Within r2SCAN on HSE06 geometries, the Na_Zn–Na_Zn pair in zincite (ZnO) (charge -1, spin 1/2, about Cs symmetry, nucleus: Zn with 4 O at 1.96 to 1.98 Å, 4.81 Å from the atom with the most spin, mean of 2 alike) is found to have a CQ(⁶⁷Zn) of -2.77 MHz and a Voronoi atomic spin population ρ of 0.003 electrons.